A C atom (bonded to H, 2 C and Pt; C-C 1.41 to 1.43 Å, C-Pt 2.33 Å; one of 2 alike) of gaseous trimethyl(methylcyclopentadienyl)platinum (Pt(MeCp)Me3) (isolated-molecule calculation) was studied in r2SCAN ΔSCF on r2SCAN+rVV10 geometries (remark: its lab check passed, but lacked some of these elements), where its C 1s BE (vs. E_vac, one-point calibration to experiment) equals 290.20 eV, its XPS chemical shift of C 1s vs. C bonded to 4 H in CH₄(g) equals -0.64 eV, its initial-state C 1s chemical shift referenced to C bonded to 4 H atoms in the free CH₄ molecule equals 1.18 eV and its screening contribution to the C 1s binding energy shift with respect to C bound to 4 H atoms in gaseous CH₄ equals -1.82 eV.
Within r2SCAN ΔSCF on r2SCAN+rVV10 geometries, a C atom (in C2H5; bonded to 3 H and C) of reacted GaEt3 (split into C4H10Ga (on Ru) and C2H5 (on Ru)) on (2×2)-O/Ru(0001) (0.25 ML, hcp hollow) (0.99 nm⁻² coverage) (remark: its lab check passed, but had no case like this; other products may be lower) is found to have a binding energy of the C 1s photoemission line (zero at the Fermi level, calibrated using one measured line) of 283.73 eV.
Within r2SCAN ΔSCF on r2SCAN+rVV10 geometries, a C atom (in C7H6O; bonded to H, O and C, and to N of the surface) of reacted benzaldehyde (inserted into a surface Si-N bond) on amorphous Si3N4 with 4.3 NH2 and 4.3 NH per nm² (coverage 0.86 per nm²) (remark: its lab check passed, but had no case like this; one small patch, and a learned potential made the glass; the surface is metastable, as it has a lower form; other products may be lower) is found to have a C 1s binding energy (referenced to the vacuum level of the adsorbate-free surface, calibrated to one measured line) of 291.93 eV.
Within r2SCAN ΔSCF on r2SCAN+rVV10 geometries, a C atom (bonded to H, O and 2 C) of intact adsorbed iPrOH on bare CoSi2(111), ending in a Si-Co-Si trilayer (coverage 0.91 per nm²) (remark: its lab check passed, but had no case like this) is found to have a binding energy of the C 1s photoemission line (zero at the Fermi level, calibrated using one measured line) of 286.87 eV.
Within r2SCAN ΔSCF on r2SCAN+rVV10 geometries, a C atom (bonded to 2 H and 2 C; 3.0 Å above the adsorbate-free surface's top heavy atom) of intact adsorbed BuSH on bare Si(100) p(2×2) surface with tilted dimers (0.85 nm⁻² coverage) (remark: its lab check passed, but had no case like this) is found to have a C 1s binding energy (referenced to the vacuum level of the adsorbate-free surface, calibrated to one measured line) of 290.47 eV.
Within PBEsol ΔSCF on r2SCAN+rVV10 geometries, a C atom (in C5HF6O2; bonded to 3 F and C; one of 2 alike) of reacted hexafluoroacetylacetone (enol) (split into C5HF6O2 (on Mo) and H (on O)) on Mo(110)-(2×1)-O (θ = 1/2, 3-fold hollow sites) (0.89 nm⁻² coverage) (remark: its lab check passed, but had no case like this; other products may be lower) is found to have a binding energy of the C 1s photoemission line (zero at the Fermi level, calibrated using one measured line) of 291.03 eV.
Within r2SCAN ΔSCF on r2SCAN+rVV10 geometries, a C atom (bonded to 3 H and C; one of 3 alike) of gaseous (tert-butyl)tris(dimethylamido)tin (Sn(tBu)(NMe2)3) (isolated-molecule calculation) is found to have a C 1s BE (vs. E_vac, one-point calibration to experiment) of 290.31 eV, a XPS chemical shift of C 1s vs. C bonded to 4 H in CH₄(g) of -0.53 eV, an initial-state C 1s chemical shift referenced to C bonded to 4 H atoms in the free CH₄ molecule of 0.49 eV and a screening contribution to the C 1s binding energy shift with respect to C bound to 4 H atoms in gaseous CH₄ of -1.02 eV.
Within PBEsol ΔSCF on r2SCAN+rVV10 geometries, a C atom (bonded to 3 H and C; one of 2 alike) of intact adsorbed acetylacetone (enol) on F-terminated amorphous Al₂O₃ (7.2 F nm⁻²) (0.90 nm⁻² coverage) (remark: its lab check passed, but had no case like this; one small patch, and a learned potential made the glass; the surface is metastable, as it has a lower form) is found to have a C 1s binding energy (referenced to the vacuum level of the adsorbate-free surface, calibrated to one measured line) of 291.51 eV.
Within r2SCAN ΔSCF on r2SCAN+rVV10 geometries, a C atom (in a molecule with no bond to the surface; bonded to 2 H, C and Ru; one of 2 alike) of intact adsorbed (2,4-dimethylpentadienyl)(ethylcyclopentadienyl)ruthenium on a-SiO₂ functionalized with OH at 4.1 groups/nm² (0.69 nm⁻² coverage) (remark: its lab check passed, but had no case like this; one small patch, and a learned potential made the glass; the surface is metastable, as it has a lower form) is found to have a C 1s binding energy (referenced to the vacuum level of the adsorbate-free surface, calibrated to one measured line) of 289.23 eV.
Within PBEsol ΔSCF on r2SCAN+rVV10 geometries, a C atom (bonded to H and 2 C, and to Ir of the surface; C-C 1.49 to 1.51 Å, C-surface Ir 2.08 Å; one of 2 alike) of intact adsorbed CoCp2 on bare Ir(111) slab (0.98 nm⁻² coverage) (remark: its lab check passed, but had no case like this; partly dissociated, with a bond stretched by over 18%) is found to have a binding energy of the C 1s photoemission line (zero at the Fermi level, calibrated using one measured line) of 283.83 eV.
Within r2SCAN ΔSCF on r2SCAN+rVV10 geometries, a C atom (in CO; bonded to O, and to 3 Cu of the surface) of the adsorbed product of the step Mo(CO)6 → Mo(CO)5* + CO* on bare Cu(111) (coverage 1.14 per nm²) (remark: its lab check passed, but had no case like this; the product may have lower forms) is found to have a binding energy of the C 1s photoemission line (zero at the Fermi level, calibrated using one measured line) of 285.61 eV.
Within HSE06 ΔSCF on r2SCAN+rVV10 geometries, a C atom (in C7H9Ru; bonded to 3 H and C) of the adsorbed product of the step O-H* + Ru(EtCp)2 → O-Ru(EtCp)* + EtCpH on hydroxylated m-HfO₂(-111) with terminal and bridging OH coverages of 2.3 and 2.3 nm⁻² (0.76 nm⁻² coverage) (remark: its lab check passed, but had no case like this; the product may have lower forms) is found to have a C 1s binding energy (referenced to the vacuum level of the adsorbate-free surface, calibrated to one measured line) of 289.86 eV.
A C atom (in C3H9Si; bonded to 3 H and Si, and to Al of the surface) of the adsorbed product of the step SiMe3(NMe2) → SiMe3* + NMe2* on bare AlN(10-10) (coverage 1.08 per nm²) was studied in HSE06 ΔSCF on r2SCAN+rVV10 geometries (remark: its lab check passed, but had no case like this; the product may have lower forms), where its C 1s binding energy (referenced to the vacuum level of the adsorbate-free surface, calibrated to one measured line) equals 289.70 eV.
A C atom (in C2H3O; bonded to O and C, and to 3 Ta of the surface) of reacted acetic acid (split into C2H3O (on Ta) and OH (on Ta)) on bare Ta(110) slab (0.81 nm⁻² coverage) was studied in RPBE ΔSCF on r2SCAN+rVV10 geometries (remark: other products may be lower), where its binding energy of the C 1s photoemission line (zero at the Fermi level, calibrated using one measured line) equals 284.70 eV.
A C atom (bonded to H, 2 C and Ni, and to Ru of the surface; one of 2 alike) of intact adsorbed NiCp2 on clean (110) surface of RuAl (1.00 nm⁻² coverage) was studied in r2SCAN ΔSCF on r2SCAN+rVV10 geometries (remark: its lab check passed, but had no case like this; partly dissociated, with a bond stretched by over 18%), where its binding energy of the C 1s photoemission line (zero at the Fermi level, calibrated using one measured line) equals 284.22 eV.
Within PBEsol ΔSCF on r2SCAN+rVV10 geometries, a C atom (bonded to H and 2 C; C-C 1.38 to 1.41 Å; the higher in binding energy of 2 such) of gaseous benzotriazole (isolated-molecule calculation) is found to have a C 1s BE (vs. E_vac, one-point calibration to experiment) of 290.69 eV and a XPS chemical shift of C 1s vs. C bonded to 4 H in CH₄(g) of -0.15 eV.